DFT results

crystal  space group  system  method  remark  result
hexagonal LuCuO$_3$  P6$_1$22, hexagonal  -  r²SCAN+U  -  magnetic moment 0.00 μ_B/atom
InZrTaN4  C2/m  -  r²SCAN  -  density ρ 7.96 g/cm3; cohesion energy 6.14 eV atom⁻¹
monoclinic Nb$_5$Co$_4$Ge  C2/m, monoclinic  -  r²SCAN  the magnetic order is undecided  magnetic moment 0.29 μ_B/atom
rhombohedral Y$_2$Mn$_3$Si  R$\bar{3}$m, rhombohedral  -  r²SCAN  -  incompressibility 68 GPa
trigonal Li$_2$Mn$_2$Te$_3$  P$\bar{3}$m1, trigonal  -  r²SCAN+rVV10, by a search for non-collinear orders  -  total magnetic moment allowing for noncollinear order 0.00 μB per formula unit
tetragonal Mn$_3$Pt  P$\bar{4}$m2, tetragonal  -  r²SCAN  -  magnetic moment 0.00 μ_B/atom
monoclinic ZrWTe$_4$  C2/m, monoclinic  spin-paired calculation  r²SCAN+rVV10  -  volume per atom 28.7 Å3/atom
monoclinic CsMnIrH$_6$  P2$_1$/c, monoclinic  -  r²SCAN  -  volume per atom 14.4 Å3/atom
SrZnGa2S5  P1  -  r²SCAN  -  density ρ 3.58 g/cm3; formation energy ΔE$_{cp}$ relative to the most competing phases 66 meV atom⁻¹; cohesion energy 3.86 eV atom⁻¹
(100)-oriented orthorhombic LaMoN$_3$ surface  Pna2$_1$, orthorhombic  -  r²SCAN  -  E$_{vac}$ − E$_{VBM}$ 5.57 eV
cubic TiMoMnAl  F$\bar{4}$3m, cubic  -  r²SCAN  -  formation energy -0.18 eV atom⁻¹
monoclinic Cu$_2$IrO$_5$  P2$_1$/c, monoclinic  -  r²SCAN  -  volume per atom 10.2 Å3/atom
Cr3N2  I4/mmm  (110) surface  r²SCAN+rVV10  -  vacuum work function 3.72 eV
monoclinic BaLuAgTe$_3$  P2$_1$/m, monoclinic  -  r²SCAN+rVV10  -  magnetic moment 0.00 μ_B/atom
cubic Y$_2$Re$_2$O$_7$  Fd$\bar{3}$m, cubic  -  r²SCAN  -  theoretical E$_{gap}$ 1.17 eV
Ba2SrCu3O7  Pmmm  (112) surface  r²SCAN  -  surface formation energy 0.92 J/m2
MgTiB2O6  C2/c  -  r²SCAN+U  -  magnetic moment 0.00 μ_B/atom
tetragonal SrAg$_2$F$_4$  I4/mmm, tetragonal  -  r²SCAN+rVV10  -  density ρ 6.28 g/cm3; formation energy ΔE$_{cp}$ relative to the most competing phases 14 meV atom⁻¹; cohesion energy 4.17 eV atom⁻¹
MnO  P63/m  -  r²SCAN+U  -  energy gain ΔE of the spin-spiral (SS) state vs. the lowest collinear state 0.0 meV per magnetic atom; spin-spiral twist rate q 0 ° per nm; deviation from collinearity of the nearest mutually rotated spins in the spin spiral 0.00 deg; relative reduction in the energy cost of a spin twist due to competing magnetic couplings 90 %
tetragonal Mn$_2$RhGe  P4/mmm, tetragonal  -  r²SCAN  -  formation energy -0.36 eV atom⁻¹
orthorhombic Ge$_2$Sb$_2$Se$_7$  Cmcm, orthorhombic  -  r²SCAN+rVV10  -  density ρ 4.89 g/cm3; cohesion energy 3.23 eV atom⁻¹
(100)-oriented tetragonal ScCoPdSn surface  P4/nmm, tetragonal  -  GGA-PBEsol  -  surface formation energy 1.45 J/m2
(100)-oriented monoclinic HfTiMnNiSi$_2$ surface  P2$_1$/m, monoclinic  -  r²SCAN+rVV10  -  surface formation energy 2.66 J/m2
SrGePN3  Cmc21  -  r²SCAN+rVV10  -  density ρ 4.32 g/cm3; formation energy ΔE$_{cp}$ relative to the most competing phases 98 meV atom⁻¹; cohesion energy 4.83 eV atom⁻¹; density of states at the Fermi level 0.02 per eV per atom